Calculated properties

Crystal; Space group; System; Theory; Remark; Isotropic ⁹¹Zr hyperfine coupling a [MHz]
monoclinic ZrO2; P21/c; vacancy of O, charge -1, spin 1/2, on the O site with 4 Zr at a mean 2.21 Å, about C1 symmetry, nucleus: Zr with 6 O at 2.11 to 2.22 Å, 3.31 Å from the atom with the most spin; DD-PBE0 on HSE06 geometries; "hardly checked against measurements for such a metal; much of the isotropic part may be the PAW potential's error; the isotropic part is numerically unsure by about 3 MHz; the orbital term is left out, and may be large; the isotropic part lacks core polarization"; 27.6
HfZrO4; Pc; interstitial O, polar orthorhombic phase, Hf and Zr in alternate (001) planes, charge -1, spin 1/2, about C1 symmetry, nucleus: Zr with 8 O at 2.07 to 2.51 Å, 2.11 Å from the atom with the most spin; DD-PBE0 on HSE06 geometries; "this charge is never the stable one; the isotropic part is numerically unsure by about 3 MHz; the isotropic part lacks core polarization"; 14.6